Relaxed structures from a DFT study of these cases:
- Sr5Zr4O13 (Cmc21)
- Ruddlesden-Popper Sr5Zr4O13; stress-free
- perovskite SrZrO3; stress-free
- rock-salt SrO; stress-free

They can include metastable forms, forms that only their symmetry keeps from distorting, and reference structures, such as a clean host or a free molecule. Many lattices were held, and may come from another functional. Learned potentials proposed many of the starting structures, and made any amorphous part.

A crystal, started in the Ruddlesden–Popper n = 4 structure (Sr5Zr4O13), loosely relaxed in PBEsol with the lattice free:
{"group": "Cc", "cell": {"a": 37.129, "b": 5.795, "c": 5.803, "beta": 90.49}, "sites": [["O", "4a", 0.0278, 0.1855, 0.468], ["O", "4a", 0.0759, 0.4645, 0.7783], ["O", "4a", 0.0905, 0.034, 0.209], ["O", "4a", 0.1384, 0.3201, 0.4864], ["O", "4a", 0.1851, 0.0362, 0.777], ["O", "4a", 0.2016, 0.4623, 0.2036], ["O", "4a", 0.2483, 0.174, 0.5157], ["O", "4a", 0.2945, 0.4628, 0.2095], ["O", "4a", 0.3121, 0.0365, 0.7847], ["O", "4a", 0.3582, 0.3253, 0.4811], ["O", "4a", 0.4052, 0.0361, 0.7898], ["O", "4a", 0.421, 0.4637, 0.2177], ["O", "4a", 0.4686, 0.1844, 0.5259], ["Sr", "4a", 0.0329, 0.2387, 0.0203], ["Sr", "4a", 0.1389, 0.2499, 0.9998], ["Sr", "4a", 0.2483, 0.2557, 0.9619], ["Sr", "4a", 0.3579, 0.2446, 0.0315], ["Sr", "4a", 0.4637, 0.2385, 0.9776], ["Zr", "4a", 0.0827, 0.2505, 0.4988], ["Zr", "4a", 0.1934, 0.2488, 0.4879], ["Zr", "4a", 0.3033, 0.2502, 0.4974], ["Zr", "4a", 0.4138, 0.2516, 0.5026]]}

A crystal, started in the Ruddlesden–Popper n = 4 structure (Sr5Zr4O13), loosely relaxed in PBEsol with the lattice free:
{"group": "C2/c", "cell": {"a": 37.129, "b": 5.796, "c": 5.803, "beta": 90.24}, "sites": [["O", "4e", 0, 0.323, 0.75], ["O", "8f", 0.0468, 0.0338, 0.4716], ["O", "8f", 0.0635, 0.4646, 0.0417], ["O", "8f", 0.1099, 0.1756, 0.7361], ["O", "8f", 0.157, 0.4631, 0.0457], ["O", "8f", 0.1728, 0.0366, 0.4719], ["O", "8f", 0.2203, 0.316, 0.779], ["Sr", "4e", 0, 0.2482, 0.25], ["Sr", "8f", 0.1095, 0.255, 0.2892], ["Sr", "8f", 0.2155, 0.2613, 0.2307], ["Zr", "8f", 0.0551, 0.2491, 0.7604], ["Zr", "8f", 0.1655, 0.2485, 0.7576]]}

A crystal, started in the Ruddlesden–Popper n = 4 structure (Sr5Zr4O13), relaxed in PBEsol with the lattice free:
{"group": "Cmc2_1", "cell": {"a": 37.103, "b": 5.778, "c": 5.813}, "sites": [["O", "4a", 0, 0.1729, 0.0173], ["O", "8b", 0.0462, 0.4631, 0.7098], ["O", "8b", 0.0639, 0.0365, 0.2832], ["O", "8b", 0.1099, 0.3254, 0.9772], ["O", "8b", 0.1569, 0.0368, 0.2837], ["O", "8b", 0.173, 0.4619, 0.7088], ["O", "8b", 0.2205, 0.1838, 0.0195], ["Sr", "4a", 0, 0.2566, 0.4645], ["Sr", "8b", 0.1096, 0.2441, 0.5287], ["Sr", "8b", 0.2158, 0.2404, 0.4641], ["Zr", "8b", 0.055, 0.25, 0.9969], ["Zr", "8b", 0.1656, 0.2513, 0.9952]]}

A crystal, started in the Ruddlesden–Popper n = 4 structure (Sr5Zr4O13), relaxed in r2SCAN+rVV10 with the lattice free:
{"group": "Cmc2_1", "cell": {"a": 37.259, "b": 5.797, "c": 5.817}, "sites": [["O", "4a", 0, 0.1754, 0.0154], ["O", "8b", 0.0465, 0.4631, 0.7098], ["O", "8b", 0.0635, 0.0365, 0.2832], ["O", "8b", 0.1099, 0.3227, 0.9791], ["O", "8b", 0.1571, 0.0359, 0.2828], ["O", "8b", 0.1724, 0.4629, 0.7097], ["O", "8b", 0.2204, 0.1874, 0.0162], ["Sr", "4a", 0, 0.2557, 0.4666], ["Sr", "8b", 0.1096, 0.245, 0.5262], ["Sr", "8b", 0.2157, 0.2407, 0.4679], ["Zr", "8b", 0.055, 0.2499, 0.9967], ["Zr", "8b", 0.1654, 0.2514, 0.9956]]}

A crystal, started in the Ruddlesden–Popper n = 4 structure (Sr5Zr4O13), relaxed in LDA with the lattice free:
{"group": "Cmc2_1", "cell": {"a": 36.774, "b": 5.727, "c": 5.767}, "sites": [["O", "4a", 0, 0.17, 0.0189], ["O", "8b", 0.0458, 0.4619, 0.7088], ["O", "8b", 0.0643, 0.0377, 0.2845], ["O", "8b", 0.11, 0.3283, 0.9759], ["O", "8b", 0.1566, 0.0381, 0.2849], ["O", "8b", 0.1732, 0.4603, 0.7071], ["O", "8b", 0.2206, 0.1819, 0.0209], ["Sr", "4a", 0, 0.2574, 0.4623], ["Sr", "8b", 0.1097, 0.2434, 0.5311], ["Sr", "8b", 0.2159, 0.2411, 0.4621], ["Zr", "8b", 0.055, 0.2499, 0.9969], ["Zr", "8b", 0.1655, 0.2513, 0.9952]]}
